Calculated properties

Crystal & Symmetry & Theory & Remark & ΔH$_{mix}$ relative to Ta$_2$NbTe$_6$ (C2/m) and V$_2$NbTe$_6$ (C2/m) [meV per atom] \\
\hline
TaVNbTe$_6$ & #8 & r2SCAN+rVV10 & doubtful: it includes the strain energy of another functional's geometry & 2.031 \\